According to r2SCAN+rVV10, C₇H₆O₂S₅ in P2₁, monoclinic has an electron effective mass along the b axis of 2.7 m₀ and a me* at 6° from the ab-plane normal of 45 m₀.
According to r²SCAN, Sr₅CaAl₂O₈F₂ in Fmm2, orthorhombic has an electron effective mass along [001] of 0.43 m₀, a me*[100] of 0.43 m₀ and an electron effective mass along the b axis of 0.44 m₀.
According to r2SCAN+rVV10, CsRbAg2HfSe4 in P2 has a me* at 2° from c of 0.33 m₀, an electron mass in a direction 2° away from the perpendicular to the b–c plane of 0.36 m₀ and an electron effective mass along the b axis of 0.44 m₀.
At the r2SCAN+rVV10 level, LaInGeS₄ in P2₁, monoclinic shows an electron effective mass along the b axis of 0.72 m₀, an electron effective mass along a direction 16° from [100] of 0.86 m₀ and a me* at 16° from the ab-plane normal of 1.6 m₀.
At the r2SCAN+U level, Na₂CeNiF₈ in P1̄, triclinic shows a me*[100] of 4.3 m₀.
At the r²SCAN level, RbCuCdF₆ in Imma, orthorhombic shows an electron effective mass along the b axis of 1.4 m₀, an electron effective mass along [001] of 22 m₀ and a me*[100] of 30 m₀.
At the r2SCAN+rVV10 level, C₁₀H₁₂Br₄CuN₂ in C2/c, monoclinic shows an electron mass in a direction 2° away from the perpendicular to the b–c plane of 20 m₀ and an electron effective mass along the b axis of 29 m₀.
According to r2SCAN+U, NaZnCrO₄ in I4̄, tetragonal has an effective mass of electrons in the (001) plane of 5.9 m₀ and an electron effective mass along [001] of 4.0 m₀.
According to r2SCAN+rVV10, BaZrBr₆ in C2/m, monoclinic has an electron mass in a direction 9° away from the perpendicular to the b–c plane of 1.4 m₀, an electron effective mass along the b axis of 1.9 m₀ and a me* at 9° from c of 2.9 m₀.
At the r2SCAN+rVV10 level, K₄Na₂BiSb in P6̄m2, hexagonal shows an effective mass of electrons in the (001) plane of 0.13 m₀ and an electron effective mass along [001] of 0.17 m₀.
According to r2SCAN+rVV10, C₁₆H₁₂CdCl₂N₄O₂ in C2/c, monoclinic has an electron effective mass along the b axis of 2.6 m₀ and a me* at 3° from the ab-plane normal of 20 m₀.
According to r2SCAN+rVV10, C₁₃H₁₅CuN₃O₅ in Pc, monoclinic has an electron effective mass at 3° from [101] of 25 m₀.
At the r²SCAN level, AgPd₂F₆ in C2/m, monoclinic shows an electron mass in a direction 14° away from the perpendicular to the b–c plane of 0.65 m₀, an electron effective mass along the b axis of 1.2 m₀ and a me* at 14° from c of 5.8 m₀.
According to r²SCAN, MgRuF6 in P-31c has an effective mass of electrons in the (001) plane of 12 m₀.
At the r2SCAN+rVV10 level, RbGeCl₅ in Imm2, orthorhombic shows a me*[100] of 0.56 m₀, an electron effective mass along the b axis of 2.1 m₀ and an electron effective mass along [001] of 5.1 m₀.
At the r²SCAN level, Na₂Er₂HfS₆ in C2/m, monoclinic shows an electron effective mass along the b axis of 0.51 m₀, an electron effective mass along a direction 3° from [100] of 0.57 m₀ and a me* at 3° from the ab-plane normal of 1.1 m₀.
At the r²SCAN level, K₂Be₂O₃ in P2₁/c, monoclinic shows an electron effective mass along the b axis of 0.48 m₀, an electron effective mass along a direction 3° from [100] of 0.49 m₀ and a me* at 3° from the ab-plane normal of 0.55 m₀.
At the r2SCAN+rVV10 level, C₁₁H₂₀N₂O₂ in Pc, monoclinic shows an electron effective mass along [001] of 4.5 m₀ and an electron effective mass along the b axis of 6.4 m₀.
According to r²SCAN, CaCuTi(PO₄)₃ in R3c, rhombohedral has an effective mass of electrons in the (001) plane of 8.3 m₀ and an electron effective mass along [001] of 9.5 m₀.
At the r2SCAN+rVV10 level, C₈H₅BrN₄ in P2₁/c, monoclinic shows an electron effective mass along a direction 10° from [100] of 3.5 m₀, a me* at 10° from the ab-plane normal of 11 m₀ and an electron effective mass along the b axis of 16 m₀.
At the r²SCAN level, Li₈IrO₆ in R3̄, rhombohedral shows an effective mass of electrons in the (001) plane of 7.1 m₀ and an electron effective mass along [001] of 2.6 m₀.
At the r²SCAN level, Sr₃W₂O₉ in R3̄c, rhombohedral shows an effective mass of electrons in the (001) plane of 7.7 m₀ and an electron effective mass along [001] of 2.2 m₀.
According to r²SCAN, KPd(SO₄)₂ in C2/m, monoclinic has an electron effective mass along the b axis of 0.82 m₀ and a me*[100] of 5.7 m₀.
According to r2SCAN+rVV10, C₁₂H₂₈BrN in I4̄, tetragonal has an effective mass of electrons in the (001) plane of 0.78 m₀ and an electron effective mass along [001] of 1.8 m₀.
At the r²SCAN level, Hf₂ON₂ in P1, triclinic shows an electron effective mass at 7° from [011] of 0.59 m₀, an electron effective mass at 10° from [110] of 0.75 m₀ and an electron effective mass at 10° from [101] of 0.87 m₀.
According to r2SCAN+rVV10, C₂H₃F₂NO in P2₁/c, monoclinic has a me*[100] of 1.2 m₀, an electron effective mass perpendicular to the ab plane of 2.5 m₀ and an electron effective mass along the b axis of 2.9 m₀.
According to r2SCAN+rVV10, ZrI4 in C2/c has an electron effective mass at 7° from [101̄] of 1.5 m₀, a me* along [101] of 2.7 m₀ and an electron effective mass along the b axis of 3.8 m₀.
At the r²SCAN level, SrIrF₆ in P1̄, triclinic shows an electron mass in a direction 10° away from the perpendicular to the b–c plane of 7.0 m₀ and an effective mass of electrons at an angle of 15° to the crystallographic b axis of 15 m₀.
According to r2SCAN+U, BiFeO₃ in R3̄, rhombohedral has an effective mass of electrons in the (001) plane of 3.8 m₀ and an electron effective mass along [001] of 4.9 m₀.
According to r²SCAN, Ag2PbP2O7 in P-1 has an electron effective mass along a direction 9° from [100] of 0.78 m₀, an electron effective mass at 9° from the normal to the ac plane of 1.1 m₀ and a me* at 4° from c of 4.7 m₀.
According to r²SCAN, KCu₂NbS₄ in Ama2, orthorhombic has a me*[100] of 1.4 m₀, an electron effective mass along [001] of 2.0 m₀ and an electron effective mass along the b axis of 26 m₀.
At the r2SCAN+rVV10 level, BaSe in R3m, rhombohedral shows an effective mass of electrons in the (001) plane of 0.53 m₀ and an electron effective mass along [001] of 0.60 m₀.